First-principles data

| Formula | Symmetry | Case | Theory | Remark | Computed energy band gap [eV] | measured |
|---|---|---|---|---|---|---|
| Al3RhCu2 | P4/mmm, #123 | - | AM05 | - | 0.0 | - |
| LaBa2SbO6 | R-3, #148 | -1.5% equibiaxial strain in (0001) | HSE06@PBE | - | 6.1 | - |
| ZnSiSe | P3m1 | on the lattice of ZnGeSe | HSE | - | 0.0 | - |
| C14H12F4At2N2 | P2_1/c, #14 | - | DFT-LDA | - | 2.8 | - |
| Cu2GeSn3O6 | Cm, #8 | - | r²SCAN | - | 0.2 | - |
| SrEu4Mg | P4/mmm | on the lattice of SrCa4Mg | HISS | - | 0.0 | - |
| Pd3PtP | C2/m, #12 | biaxially strained by +2% in the (001) plane, cell otherwise fixed | r²SCAN | - | 0.0 | - |
| SbAs3Te6 | P2_1/m, #11 | +1.2% equibiaxial strain in (001) | GGA-PBEsol | doubtful: it relaxed to a cell whose proportions differ from the given one's by over 8% | 0.2 | - |
| Cd3HgS4 | R3m, #160 | - | AM05 | - | 0.7 | - |
| Y2SO6 | I-42m, #121 | - | HSE | - | 7.1 | - |
| NbCoNi | Cmcm | - | HISS | - | 0.0 | - |
| B5AlN4P2 | R3, #146 | -0.5% equibiaxial strain in (0001) | PBE0 | - | 3.9 | - |
| WBi2O6 | Aea2, #41 | - | SCAN | - | 2.6 | - |
| PbCO3 | Pmmn, #59 | - | DFT-LDA | - | 2.9 | PbCO3 (Pnma): band gap 4.4 eV |
| SnPbS2 | Amm2, #38 | -0.5% equibiaxial strain in (001) | r2SCAN+rVV10 | - | 0.6 | unstrained SnPbS2 (Pnma): optical gap 1.05 eV |
| Ga4Ba3Ge2 | C2/m, #12 | +1.5% equibiaxial strain in (001) | GGA-PBEsol | - | 0.0 | - |
| Pb5Si3Ge2 | Cm, #8 | - | rMS-RPBEl | - | 0.0 | - |
| AuSbO2 | R-3m | - | HSE | - | 0.8 | - |
| WMo2VO8 | P2/m | - | TM | - | 0.0 | - |
| GeC | P3m1, #156 | - | GFN1-xTB (tight binding) | - | 3.0 | - |
| GeI3 | R-3 | +3% biaxial strain in the (10-10) plane | evGW0@r2SCAN | - | 4.3 | - |
| NiPtNb2 | P2_1/m, #11 | at the lattice parameters of Hf2PtNi | GGA-PBEsol | - | 0.0 | - |
| SnPb3Cd2S6 | P3m1, #156 | - | HSE | - | 0.8 | - |
| Cd4SnO5 | I4 | - | HSE | - | 1.8 | - |